First-principles data

| Formula | Theory | Result |
|---|---|---|
| single Co adatom on 1.5% biaxially tensile-strained Ni(111) | RPBE | shortest interatomic distance to Ni at the equilibrium adsorption site (lowest in energy) 2.29 Å; vertical distance above the outermost atom of the clean surface, at the minimum-energy site 1.71 Å; Bader charge in the ground-state adsorption site 0.17 e; adatom local spin magnetic moment, magnitude, by Hirshfeld analysis at the energetically most favorable site 2.22 μ_B; E(hcp) − E(fcc) -0.029 eV |
| a single Cr adatom on bare NiAl(110) | r2SCAN+rVV10 | dTS(ad–Ni), shortest, lowest-barrier hop 2.37 Å; adatom height at the transition state of the easiest hop, relative to the clean surface's outermost atom 1.98 Å; q_Bader at the saddle point of the easiest hop 0.40 e; absolute Hirshfeld spin moment of the adatom at the saddle point of the easiest hop 4.57 μ_B |